Computed values

formula & symmetry & case & measured & method & remark & result \\
\hline
Sr2Cd15Sn2 & R-3m & (02-21) surface & - & r2SCAN meta-GGA & - & surface energy 0.6 J/m2 \\
rhombohedral Sr$_6$YSc(BO$_3$)$_6$ & R$\bar{3}$ & (11$\bar{2}$0) face & - & r2SCAN meta-GGA & perhaps lowered by a distortion & surface energy 1.0 J/m2 \\
spinel Fe$_2$GeO$_4$ & - & - & optical gap 2.3 eV (spinel, single crystal, approximate, optical absorption edge) & PBEsol+DMFT at 600 K with no U on the anions & - & photon energy at which an insulator's absorption reaches 5 per μm by DMFT 3.0 eV; absorption coefficient at 633 nm by DMFT 0.8 per μm; reflectance at 633 nm by DMFT 14 %; gap of the paramagnet in DMFT's optics 0.7 eV; solar absorptance of a 200 nm film by DMFT 19.7 % \\
tetragonal Mg$_2$ZrSn & P4/nmm & - & - & r2SCAN meta-GGA & - & bulk modulus 58 GPa \\
orthorhombic La$_4$ZnTe$_3$ & Cmmm & (201) face & - & r2SCAN meta-GGA & - & surface energy 0.5 J/m2 \\
GaAlN2 & Pna21 & - & - & HSE06 hybrid DFT & - & computed least direct gap 4.25 eV \\
cubic NpBi$_3$ & Pm$\bar{3}$m & - & - & r2SCAN meta-GGA & - & largest atomic moment 4.09 μB; magnetisation 0.00 T; size of the spin polarisation at Fermi level 0.00 %; lead of parallel spins over the best other order -24 meV per magnetic atom \\
Ba3MgTl & Cmcm & - & - & r2SCAN+rVV10, from the Fermi surface & - & mean plasma frequency 2.43 eV \\
hexagonal ScPtAl & P$\bar{6}$2m & - & - & r2SCAN meta-GGA & - & net magnetic moment 0.0 μB/atom \\
monoclinic La$_3$Cu$_2$In$_3$ & C2/m & (311) face & - & r2SCAN meta-GGA & - & surface energy 0.9 J/m2 \\
Ca2GeV2O8 & C2/m & - & - & r2SCAN+U & the magnetic order is undecided & largest atomic moment 0.81 μB; magnetisation 0.15 T; lead of parallel spins over the best other order 0.0 meV per magnetic atom \\
orthorhombic HfBi & Cmcm & (010) face & - & r2SCAN meta-GGA & - & work function 4.3 eV \\